Calculated properties

r2SCAN on HSE06 geometries gives Sc on Ga's site next to a vacancy of N in wurtzite GaN (space group P63mc) (charge +2, spin 1/2, about Cs symmetry, nucleus: Ga with 4 N at 1.92 to 2.00 Å, 6.04 Å from the atom with the most spin, mean of 2 alike) (remark: rough, as it's sensitive to the k-mesh; the isotropic part lacks core polarization; in a test radical the isotropic part was over 25% off the all-electron value) a Fermi contact term for ⁶⁹Ga of 15.5 MHz and a ⁶⁹Ga anisotropic hyperfine parameter b (A∥ = a + 2b) of 1.60 MHz.